Calculated properties

Within DFT-r2SCAN, CuAl2O4 [I41/amd] is found to have an elastic modulus c11 of 362 GPa, an elastic modulus c12 of 145 GPa, an elastic modulus c13 of 156 GPa, an elastic modulus c33 of 238 GPa, an elastic modulus c44 of 100 GPa and an elastic modulus c66 of 90.9 GPa.

Within DFT-r2SCAN, lithium metatantalate (LiTaO₃) [P1̄, #2] is found to have an elastic modulus c45 of 1.6 GPa, an elastic modulus c46 of 4.1 GPa and an elastic modulus c56 of 1.3 GPa.